Computed values

Calculations on a full inhibitor layer of bis(dimethylamino)dimethylsilane (bound by SiMe2(NMe2)2 + H* → SiC4H12N* + C2H7N) on a-HfO₂ slab with 6.7 surface OH per nm² (inhibitor coverage 1.7 nm⁻² (molecules), 1.19 nm² cell) with r2SCAN+rVV10 (remark: this method missed its lab check on layers' densities and losses; one patch of a glass that a learned potential made; sensitive to the site; the full layer is bonded otherwise than a lone molecule) yield an average ΔE of reaction per molecule of -1.33 eV and a reaction energy for re-adsorption of the most weakly bound molecule of -1.28 eV.
With collision-limit rate theory on ωB97M-V//ωB97X-D3(BJ), we obtain for the gas-phase ligand exchange Mo(N(CH3)2)4 + Al(CH3)2Cl → Mo(N(CH3)2)3Cl + Al(N(CH3)2)(CH3)2 (remark: not checked against measurements; no saddle was found, and the real rate may be far lower) a log10 P_rxn per collision (upper limit, 100 °C, high-P limit) of -0.8, a log10 P_rxn per collision (upper limit, 200 °C, high-P limit) of -0.5, a log10 P_rxn per collision (upper limit, 300 °C, high-P limit) of -0.4 and a log10 P_rxn per collision (upper limit, 400 °C, high-P limit) of -0.3.
Calculations on solid In(C6H14PSe2)3 (C6H14PSe2 has SMILES CC(C)P(=[Se])([Se-])C(C)C) (molecular crystal, space group P21/c, 4 formula units per primitive cell, hypothetical packing copied from the Ga analogue) with rev-vdW-DF2 yield an average length of the In–Se bonds of 2.665 Å, a shortest C···H contact between neighbouring molecules of 2.64 Å, a closest intermolecular H···H contact of 2.20 Å, a shortest Se···H contact between neighbouring molecules of 2.93 Å and a shortest In···C contact between neighbouring molecules of 4.37 Å.
Calculations on Ni on Si's site in diamond cubic Si in Fd-3m (charge -2, spin 1, about C3v symmetry, nucleus: Si with 4 Si at 2.34 to 2.36 Å, 3.95 Å from the atom with the most spin, mean of 3 alike) with PBEsol on HSE06 geometries (remark: the isotropic part lacks core polarization) yield a ²⁹Si isotropic hf coupling (A_xx + A_yy + A_zz)/3 of 1.24 MHz and an A_dip(²⁹Si) (A∥ = A_iso + 2A_dip) of -0.51 MHz.
Calculations on the decomposition of SiH₃* to SiH₂* and H* on the Sc/Si-terminated (010) surface of ScSi indexed with c < a < b with harmonic transition-state theory on r2SCAN+rVV10//rev-vdW-DF2 (remark: the same calculation in rev-vdW-DF2 missed its lab check on barriers; the program warned about an electronic state) yield a log10 of the reverse rate coefficient in s⁻¹ per surface site at 300 °C, for unit coverages of the reacting species of 8.9.
Calculations on the reaction O-SiCl3* + NH3 → O-SiCl2(NH2)* + HCl (co-reactant's ligand exchange; following O-H* + SiCl4 → O-SiCl3* + HCl; the grafted Si is bonded to one O of the surface) on SiO₂(101) surface (α-cristobalite) bearing 4.9 OH/nm² as single silanols (1.63 nm² surface cell) with r2SCAN+rVV10 (remark: not checked against measurements) yield an energy of the separated products relative to the separated reactants of 0.05 eV, an energy of reaction from isolated reactants to isolated products, at the best site identified of -0.05 eV, an energy change from separated reactants to products still adsorbed on the surface of -0.50 eV and an E_des of the gaseous product of 0.54 eV.
With r2SCAN+rVV10//rev-vdW-DF2, we obtain for Zr₃O in R3̄c, No. 167 (remark: not checked against measurements) an enthalpy of formation at 298 K from solid Zr and O₂ gas at 1 bar (harmonic approximation) of -1.566 eV/atom.
With PW6B95-D3(BJ)//ωB97X-D3(BJ), we obtain for the gas-phase protolysis SiH2Cl2 + CH3OH → SiHCl2OCH3 + H2 (remark: the same calculation in ωB97M-V missed its lab check on activation energies) a ΔH‡ (298 K, singlet path, vs. separated reactants) of 108.3 kJ mol⁻¹.
Calculations on a free-standing rutile (P42/mnm) TiO₂(100) slab with 6 cation layers (no adsorbates) with one-shot HSE06 on r2SCAN+rVV10 orbitals and geometries (remark: not checked against measurements; one-shot gaps come out too wide in this compound; the k-mesh can miss a band edge) yield an electron affinity averaged over both surfaces of 4.42 eV and a calculated bandgap (counting any surface states) of 4.17 eV.
Calculations on V_O defect in amorphous In-Ga-Zn oxide, In/Ga/Zn = 1/3/6 (N = 154 atoms, sample 6) with HISS (remark: a learned potential made the glass; not checked against measurements) yield a +2/0 transition level depth below the conduction band edge, from the global-minimum site of each charge state of 0.37 eV.
Calculations on the elementary step Nb(CH₃)₃Cl₂(ads) + H(ads) → Nb(CH₃)₂Cl₂(ads) + CH₄(ads) on the Si-terminated (101̄2) surface of NbSi₂ with harmonic transition-state theory on rev-vdW-DF2 (remark: this method missed its lab check on barriers) yield a log10 of the forward reaction rate per site in s⁻¹ at unit coverages and 200 °C of 4.3, a log10 of the forward reaction rate per site in s⁻¹ at unit coverages and 300 °C of 6.0 and a log10 of the forward reaction rate per site in s⁻¹ at unit coverages and 400 °C of 7.1.
With DFT (r2SCAN), we obtain for a Zn atom (bonded to 4 O at 1.89 to 2.13 Å) in amorphous InGaZnO_x (In/Ga/Zn molar ratio 2/1/1) (undefected host, quenched structure no. 5) (remark: such values missed their lab check; a learned potential made the glass) an electric quadrupole interaction constant C_Q(⁶⁷Zn) of -25.6 MHz and an EFG tensor asymmetry of 0.88.